Computed values

compound, symmetry, experiment, functional, μ_0M_s [T], spin polarization at the Fermi level [%]
Fe3Ge, I4/mmm, "Fe3Ge (hexagonal D0_19 (ε), P63/mmc): saturation moment per atom = 1.65 μB (0 K)", r2SCAN, 1.84, -37